First-principles data

Ta3WMn4 [Pmmm, no. 47] was studied in DFT-r2SCAN, where its calculated band gap with SOC equals 0.00 eV.

Hf2MnPt [P4/mmm, no. 123] was studied in DFT-r2SCAN, where its calculated band gap with SOC equals 0.00 eV.